DFT results

Calculations on SnZnO3 in R32 with LDA yield an elastic constant C13 of 126.3 GPa, an elastic constant C33 of 254.2 GPa, an elastic constant C44 of 59.84 GPa, a Poisson's ratio (Hill average) of 0.349, a longitudinal speed of sound in a polycrystal of 6.263 km/s and a transverse speed of sound in a polycrystal of 3.017 km/s.